1. gaseous SiMe(OH), name: hydroxo(methyl)silicon: r²SCAN-D4//ωB97X-D3(BJ) (remark: not checked against measurements; more diffuse functions might bind the anion more; the ion is at best metastable) adiabatic electron affinity 0.24 eV, anion vertical detachment energy 0.32 eV
2. gaseous SeOF, name: fluorooxoselenium: B2GP-PLYP-D3(BJ)//ωB97X-D3(BJ) adiabatic electron affinity 1.74 eV
3. gaseous NHSiMe3, name: trimethylsilylaminyl radical: CCSD(T)//ωB97X-D3(BJ) adiabatic electron affinity 1.89 eV
4. gaseous HfEt(NMe2)2, name: bis(dimethylamido)(ethyl)hafnium: PBE0-D3(BJ)//ωB97X-D3(BJ) (remark: not checked against measurements; more diffuse functions might bind the anion more) adiabatic electron affinity 0.16 eV, anion vertical detachment energy 0.17 eV
5. gaseous BOF, name: fluorooxoboron: PBE0-D3(BJ)//ωB97X-D3(BJ) (remark: not checked against measurements; the ion is at best metastable) adiabatic electron affinity 0.03 eV, anion vertical detachment energy 1.29 eV
6. gaseous SbH(OEt), name: ethoxohydridoantimony: ωB97M-V//ωB97X-D3(BJ) (remark: not checked against measurements) adiabatic electron affinity 1.26 eV
7. gaseous PbMe4, name: tetramethyllead: B2GP-PLYP-D3(BJ)//ωB97X-D3(BJ) (remark: not checked against measurements; the ion is at best metastable) adiabatic electron affinity -0.30 eV, anion vertical detachment energy 0.95 eV
8. gaseous Si(CF3)Cl2, name: dichloro(trifluoromethyl)silicon: PBE0-D3(BJ)//ωB97X-D3(BJ) (remark: this method's mean absolute error is over its lab check's limit) adiabatic electron affinity 2.89 eV
9. gaseous Zn(dmp), name: (3-dimethylaminopropyl)zinc: ωB97M-V//ωB97X-D3(BJ) (remark: not checked against measurements) adiabatic electron affinity (the anion is rearranged) 0.54 eV
10. gaseous BHEt, name: ethylhydridoboron: r²SCAN-D4//ωB97X-D3(BJ) (remark: not checked against measurements; a ground state's spin is unsure) adiabatic electron affinity -0.02 eV, anion vertical detachment energy 0.22 eV
11. gaseous AlH2(NHMe), name: dihydrido(methylamido)aluminium: r²SCAN-D4//ωB97X-D3(BJ) (remark: not checked against measurements; the ion is at best metastable) adiabatic electron affinity 0.04 eV, anion vertical detachment energy 0.63 eV
12. gaseous CF3SO3H, name: trifluoromethanesulfonic acid: ωB97M-V//ωB97X-D3(BJ) (remark: not checked against measurements) adiabatic electron affinity (the anion is in loosely held pieces) 1.68 eV, anion vertical detachment energy (the anion is in loosely held pieces) 5.20 eV